Calculated properties

1. β-ZrF4(100) decorated with a single ZrF4 unit, ligand transfer F* + SiCl2(CH3)2 → Cl* + SiFCl(CH3)2, which hands Cl to the added Zr atom (originally bonded to 6 F), in-plane supercell area: 1.54 nm2: r2SCAN+rVV10 chlorine-zirconium distance in the transition-state geometry, for the bond that forms 2.49 Å, silicon-fluorine distance in the transition-state geometry, for the bond that forms 1.87 Å, interatomic Si-Cl distance in the activated complex (bond cleaved by the reaction) 2.52 Å, interatomic F-Zr distance in the activated complex (bond cleaved by the reaction) 2.10 Å, lower bound on the imaginary frequency of the transition state 121 cm^-1